Simulation summary

Within DFT-r2SCAN, Li3Mn2NiAs3 in P4/nmm, #129 is found to have a largest atomic magnetic moment of 3.76 Bohr magnetons, a magnetisation μ_0M of 0.00 T, a spin polarization ratio at the Fermi energy (absolute value) of 0.0 % and an energy of the lowest non-ferromagnetic order relative to the ferromagnetic state of -485 meV per magnetic atom.
PrMn2Si2 in I4/mmm was studied in DFT-PBE (remark: 4f moments left out), where its largest atomic magnetic moment equals 1.93 Bohr magnetons, its magnetisation μ_0M equals 0.00 T, its spin polarization ratio at the Fermi energy (absolute value) equals 0.0 % and its energy of the lowest non-ferromagnetic order relative to the ferromagnetic state equals -12 meV per magnetic atom.
Within DFT-r2SCAN, Na4CuMn5O10 in P-1 is found to have a largest atomic magnetic moment of 3.25 Bohr magnetons and an energy of the lowest non-ferromagnetic order relative to the ferromagnetic state of -69.3 meV per magnetic atom.
Within r²SCAN+rVV10, CsFeF4 in P4/mbm, #127 is found to have a largest atomic magnetic moment of 3.94 Bohr magnetons, a magnetisation μ_0M of 0.00 T and an energy of the lowest non-ferromagnetic order relative to the ferromagnetic state of -129 meV per magnetic atom.